compound  symmetry  method  result
C$_{7}$H$_{3}$N$_{2}$NaO$_{6}$  #152  r2SCAN+rVV10  average QTAIM charge of Na 0.90 e; average QTAIM charge of C 0.35 e; average QTAIM charge of O -0.77 e; average QTAIM charge of N 0.38 e; average QTAIM charge of H 0.15 e
Rh4In3Ga  P4/mmm  DFT-r2SCAN  average QTAIM charge of Rh -0.68 e; average QTAIM charge of In 0.68 e; average QTAIM charge of Ga 0.65 e